We ran mBEEF on the (100) facet of tetragonal Ta$_{3}$Mo$_{5}$ [#139] (11.2 Å film) (remark: doubtful: it includes the strain energy of another functional's geometry) and found that its γ$_{surf}$ is 2.87 J/m^2.
When the (001) facet of monoclinic AuAg$_{2}$Sn$_{4}$ [#12] (16.6 Å film) is calculated with PBEsol, the γ$_{surf}$ is 0.70 J/m^2.
When the (110) facet of tetragonal Ti$_{4}$CuGa$_{5}$ [#83] (17.5 Å film) is calculated with r2SCAN+SOC (remark: doubtful: it includes the strain energy of another functional's geometry), the γ$_{surf}$ is 2.12 J/m^2.
We ran PBEsol on the (100) facet of tetragonal potassium orthovanadate [#121] (8.3 Å film) and found that its γ$_{surf}$ is 0.47 J/m^2.